First-principles data

- RuPd4Al4Sn2 [P-3m1]: r2SCAN ΔE_f -0.6 eV per atom
- MnAuS2 [P63/mmc], double counting: fixed, kelvin: 600: r2SCAN+DMFT at 600 K with a fixed double counting magnetic-ion character at the poorer band edge in DMFT, set to 0 if gapless or if a wide band determines the gap 0.00 %
- Ba6Y6RhPd24Zn8 [R3m]: r2SCAN modulus of rigidity 31 GPa, Young's modulus of elasticity 84 GPa
- trigonal Al3Te6Y (10-10) [P-31c]: r2SCAN+rVV10 (remark: may be polar) γ_surf 0.4 J/m2
- tetragonal Ag6Al2Re [I4/mmm]: PBEsol calculated E_g 0.0 eV
- Bi3Co3O11 [Pn-3]: r2SCAN K_0 178 GPa
- RbBa7Sc4Nb4O24 [Cm], (010) surface: r2SCAN (remark: perhaps lowered by a distortion) γ_surf 1.3 J/m2
- tetragonal BaS4W [I4_1/acd]: the study of doping limits (r2SCAN+rVV10, against HSE06's band edges) p-type Fermi-level pinning energy above the valence-band maximum 0.88 eV, CBM energy minus n-type Fermi-level pinning energy -0.18 eV, doping limit (lesser of n-type and p-type) -0.18 eV
- tetragonal KLaMgO6Te [I-4]: HSEsol cell volume per atom 12 Å3/atom
- hexagonal Li6MgTe4 (10-10) [P6_3mc]: r2SCAN γ_surf 0.2 J/m2
- cubic NZn2Zr4 [Fd-3m]: r2SCAN cell volume per atom 17 Å3/atom
- hexagonal AlPt6Sn5 [P-62m]: r2SCAN calculated E_g 0.0 eV
- tetragonal AlMgPd2 [I4/mmm]: r2SCAN total magnetic moment per atom 0.0 μB/atom
- As6S5 [P1]: r2SCAN+rVV10 calculated E_g 1.7 eV
- double perovskite barium indium tantalate (100): r2SCAN γ_surf 1.2 J/m2
- CoNi12Ga2Sb [I4/mmm], (111) surface: r2SCAN γ_surf 1.7 J/m2